[rSCAN] trigonal BaSi2 [P-3m1], -0.8% uniaxial strain along [11-20]: density of states N(E) averaged over approximately EF ± 0.2 eV = 0.285 states/eV per atom, avg. Fermi velocity vF = 5.824 10⁵ m/s